First-principles data

Q: What does PET-OMat-S (machine-learned potential) give for a (1 0 0) slab of zirconium orthogermanate in I-4m2, no. 119 (7.7 Å slab)?
A: The E_surf is 0.75 J/m2.

Q: What does PW91 give for the (100) surface of Sr2HfZrO6 in I4/m (8.6 Å film) (remark: doubtful: it includes the strain energy of another functional's geometry)?
A: The E_surf is 1.26 J/m2.

Task: estimate the GGA-PBE result for a (1 1 0) slab of NiPt3S4 in Pmmm, no. 47 (9.0 Å slab).
Answer: E_surf 0.64 J/m2

Task: estimate the revPBE result for a (10-10) slab of AgAu in R-3m, no. 166 (5.9 Å slab) (remark: doubtful: it includes the strain energy of another functional's geometry).
Answer: E_surf 0.70 J/m2

Q: What does EAM (force field) give for the (10-11) surface of FePt2Ni2 in R-3m (6.9 Å film)?
A: The E_surf is 2.18 J/m2.

Q: What does GGA-PBEsol give for a (0 1 0) slab of ordered Sc0.5Al0.5N in Cm, no. 8 (15.4 Å slab)?
A: The E_surf is 1.74 J/m2.

Task: estimate the GGA-PBEsol result for a (1 1 0) slab of Al2CuCo in P4/mmm, no. 123 (4.0 Å slab).
Answer: E_surf 1.85 J/m2

Task: estimate the PET-OMat-S (machine-learned potential) result for a (11-20) slab of FeNi in P-6m2, no. 187 (3.7 Å slab).
Answer: E_surf 2.36 J/m2

Q: What does PET-MAD-S 1.6 (machine-learned potential) give for a (0 1 0) slab of FeB-type lanthanum monosilicide (10.0 Å slab)?
A: The E_surf is 0.97 J/m2.

Q: What does PET-OMAD-S (machine-learned potential) give for the (010) surface of W2GeSi3 in Amm2 (4.6 Å film)?
A: The E_surf is 2.10 J/m2.

Q: What does r²SCAN give for the (11-20) surface of PbSnO2 in R3m (7.6 Å film) (remark: doubtful: it includes the strain energy of another functional's geometry)?
A: The E_surf is -0.16 J/m2.

Task: estimate the GGA-PBEsol result for the (001) surface of HfGa2 in I41/amd (12.6 Å film).
Answer: E_surf 1.52 J/m2

Task: estimate the GGA-PBEsol result for a (1 0 0) slab of FeMgF4 in Cmmm, no. 65 (10.0 Å slab).
Answer: E_surf 0.57 J/m2

Q: What does r²SCAN give for a (0 0 1) slab of rutile germanium(IV) oxide (8.7 Å slab)?
A: The E_surf is 2.24 J/m2.

Q: What does LAK give for the (11-20) surface of GaAlP2 in P3m1 (3.9 Å film) (remark: doubtful: it includes the strain energy of another functional's geometry)?
A: The E_surf is 0.73 J/m2.

Task: estimate the GGA-PBE result for a (11-20) slab of Ca2F3Cl in R3m, no. 160 (7.8 Å slab).
Answer: E_surf 0.45 J/m2

Task: estimate the GGA-PBEsol result for a (11-20) slab of ordered Cd0.5Zn0.5S0.5Se0.5 in R3m, no. 160 (10.0 Å slab).
Answer: E_surf 0.29 J/m2

Q: What does r²SCAN give for a (0001) slab of GaCo3 in P6_3/mmc, no. 194 (8.1 Å slab) (remark: doubtful: it includes the strain energy of another functional's geometry)?
A: The E_surf is 1.50 J/m2.

Q: What does GGA-PBE give for a (1 0 0) slab of Sn8AuPd in C222, no. 21 (9.9 Å slab)?
A: The E_surf is 0.56 J/m2.

Task: estimate the PET-OMat-S (machine-learned potential) result for a (0 0 1) slab of diiron arsenide in P4/nmm, no. 129 (11.5 Å slab).
Answer: E_surf 0.74 J/m2

Q: What does r²SCAN give for a (0001) slab of delta-Ni2Al3 (19.6 Å slab) (remark: doubtful: it includes the strain energy of another functional's geometry)?
A: The E_surf is 1.86 J/m2.

Task: estimate the WC result for a (1 0 0) slab of NiPtGeSi in Pmn2_1, no. 31 (3.6 Å slab) (remark: doubtful: it includes the strain energy of another functional's geometry).
Answer: E_surf 1.52 J/m2

Task: estimate the PET-OMat-S (machine-learned potential) result for a (0 1 0) slab of TiHfC in Cmmm, no. 65 (7.6 Å slab).
Answer: E_surf 2.08 J/m2

Task: estimate the PET-OMat-S (machine-learned potential) result for a (1 0 0) slab of Si2CN4 in Aea2, no. 41 (11.0 Å slab).
Answer: E_surf 1.21 J/m2